At the r2SCAN with independent particles and HSE06's gap level, kesterite Ag2ZnGeS4 (#82) shows a spread of the onset of absorption between polarisations of 0.20 eV, an electronic permittivity by independent particles of 6.02, a limiting solar efficiency of a film 30 nm thick of 4.3 % and an absorption coefficient at 589 nm of 0.00 per μm.